Calculated properties

| crystal | system | theory | remark | log10 k_∞ (s⁻¹), upper bound, 200 °C | log10 k_∞ (s⁻¹), upper bound, 300 °C | log10 k_∞ (s⁻¹), upper bound, 400 °C |
|---|---|---|---|---|---|---|
| gas-phase reaction As(hmds)3 → As(hmds)2 + hmds | hmds: bis(trimethylsilyl)amido | a collision-limit estimate on PBE0-D3(BJ) | not checked against measurements | -1.2 | 3.2 | 6.3 |
| gas-phase reaction PbI2 → PbI + I | - | a collision-limit estimate on r2SCAN-D4//PBE0-D3(BJ) | not checked against measurements; spin-orbit coupling is treated only roughly | -8.7 | -4.5 | -1.5 |
| gas-phase reaction SiEt3 → SiEt2 + Et | - | a collision-limit estimate on r2SCAN-D4//PBE0-D3(BJ) | not checked against measurements | -8.4 | -3.5 | 0.0 |
| gas-phase reaction SO2Cl2 → SO2Cl + Cl | - | a collision-limit estimate on r2SCAN-D4//PBE0-D3(BJ) | not checked against measurements | -9.4 | -4.7 | -1.4 |
| gas-phase reaction HfCl3(OtBu) → HfCl3 + OtBu | - | a collision-limit estimate on PBE0-D3(BJ) | not checked against measurements | -36.9 | -27.1 | -20.2 |
| the gas-phase reaction AlBr3(OH2) → AlBr3 + H2O | - | a collision-limit estimate on CCSD(T)//PBE0-D3(BJ) | not checked against measurements | 5.2 | 7.2 | 8.5 |
| the gas-phase reaction SnF4(PMe3) → SnF4 + PMe3 | - | a collision-limit estimate on ωB97M(2)//PBE0-D3(BJ) | not checked against measurements | 3.6 | 6.1 | 7.9 |
| the gas-phase reaction YCl3(thf) → YCl3 + THF | thf: tetrahydrofuran | a collision-limit estimate on ωB97M(2)//PBE0-D3(BJ) | not checked against measurements | 0.5 | 3.5 | 5.6 |
| gas-phase reaction Sr(NMe2)2 → Sr(NMe2) + NMe2 | - | a collision-limit estimate on PBE0-D3(BJ) | not checked against measurements | -6.8 | -2.3 | 0.9 |
| gas-phase reaction SnMe(NH2)3 → SnMe(NH2)2 + NH2 | - | a collision-limit estimate on ωB97M(2)//PBE0-D3(BJ) | not checked against measurements | -16.5 | -10.4 | -6.1 |
| gas-phase reaction SiH3Et → SiH3 + Et | - | a collision-limit estimate on ωB97M-V//PBE0-D3(BJ) | not checked against measurements | -20.4 | -13.5 | -8.7 |
| the gas-phase reaction Lu(OH)3 → Lu(OH)2 + OH | - | a collision-limit estimate on r2SCAN-D4//PBE0-D3(BJ) | not checked against measurements | -36.3 | -26.9 | -20.4 |
| the gas-phase reaction Pt(CO)3(PMe3) → Pt(CO)3 + PMe3 | - | a collision-limit estimate on ωB97M(2)//PBE0-D3(BJ) | not checked against measurements | 5.2 | 7.6 | 9.2 |
| gas-phase reaction BMe2(OiPr) → BMe(OiPr) + Me | - | a collision-limit estimate on ωB97M(2)//PBE0-D3(BJ) | not checked against measurements | -28.9 | -20.6 | -14.8 |
| gas-phase reaction Ag(hfac)(C2Me2) → Ag(hfac) + butyne | C2Me2: 2-butyne, butyne: 2-butyne, hfac: hexafluoroacetylacetonato | a collision-limit estimate on ωB97M-V//PBE0-D3(BJ) | not checked against measurements | 6.7 | 8.7 | 10.1 |
| gas-phase reaction InH2(NH2) → InH(NH2) + H | - | a collision-limit estimate on CCSD(T)//PBE0-D3(BJ) | not checked against measurements | -16.9 | -11.0 | -6.9 |
| the gas-phase reaction SbMe2(NEtMe) → SbMe2 + NEtMe | - | a collision-limit estimate on PBE0-D3(BJ) | not checked against measurements | -3.2 | 0.7 | 3.5 |
| gas-phase reaction PbBr → Pb + Br | - | a collision-limit estimate on r2SCAN-D4//PBE0-D3(BJ) | not checked against measurements; spin-orbit coupling is treated only roughly | -16.1 | -10.9 | -7.3 |
| gas-phase reaction Ga(hmds)3 → Ga(hmds)2 + hmds | hmds: bis(trimethylsilyl)amido | a collision-limit estimate on PBE0-D3(BJ) | not checked against measurements | -18.2 | -10.8 | -5.6 |
| gas-phase reaction GeCl2(thf) → GeCl2 + THF | thf: tetrahydrofuran | a collision-limit estimate on PBE0-D3(BJ) | not checked against measurements | 10.3 | 11.7 | 12.7 |
| gas-phase reaction NbCl4(NHtBu) → NbCl4 + NHtBu | - | a collision-limit estimate on PBE0-D3(BJ) | not checked against measurements | -7.9 | -3.0 | 0.4 |
| gas-phase reaction Mo(NtBu)2(Me-amd)2 → Mo(NtBu)2(Me-amd) + Me-amd | Me-amd: N,N'-dimethylacetamidinato | a collision-limit estimate on ωB97M(2)//PBE0-D3(BJ) | not checked against measurements | -12.5 | -6.6 | -2.4 |
| gas-phase reaction MoI5 → MoI4 + I | - | a collision-limit estimate on ωB97M(2)//PBE0-D3(BJ) | not checked against measurements | 7.1 | 8.7 | 9.8 |
| gas-phase reaction GaH2I → GaH2 + I | - | a collision-limit estimate on r2SCAN-D4//PBE0-D3(BJ) | not checked against measurements | -18.6 | -12.5 | -8.3 |
| the gas-phase reaction LiCl → Li + Cl | - | a collision-limit estimate on r2SCAN-D4//PBE0-D3(BJ) | not checked against measurements | -35.9 | -27.0 | -20.8 |
| gas-phase reaction ScCp2(SiMe3) → ScCp2 + SiMe3 | - | a collision-limit estimate on r2SCAN-D4//PBE0-D3(BJ) | not checked against measurements | -2.7 | 1.2 | 3.9 |
| the gas-phase reaction Be(OiPr)2 → Be(OiPr) + OiPr | - | a collision-limit estimate on CCSD(T)//PBE0-D3(BJ) | not checked against measurements | -38.6 | -28.5 | -21.4 |
| gas-phase reaction Zn(nacnac)2 → Zn(nacnac) + nacnac | nacnac: N,N'-dimethyl-2,4-pentanediiminato | a collision-limit estimate on PBE0-D3(BJ) | not checked against measurements | -22.0 | -14.4 | -9.0 |
| the gas-phase reaction HfCl3(O2CH) → HfCl3 + O2CH | - | a collision-limit estimate on r2SCAN-D4//PBE0-D3(BJ) | not checked against measurements | -36.0 | -26.5 | -19.8 |
| gas-phase reaction WOCl4 → WCl4 + O | - | a collision-limit estimate on r2SCAN-D4//PBE0-D3(BJ) | not checked against measurements | -49.4 | -37.7 | -29.6 |
| gas-phase reaction ReCp(CO)2(PMe3) → ReCp(CO)2 + PMe3 | - | a collision-limit estimate on r2SCAN-D4//PBE0-D3(BJ) | not checked against measurements | -13.5 | -7.7 | -3.7 |
| the gas-phase reaction In(CF3)Cl2 → In(CF3)Cl + Cl | - | a collision-limit estimate on r2SCAN-D4//PBE0-D3(BJ) | not checked against measurements | -22.8 | -15.9 | -11.1 |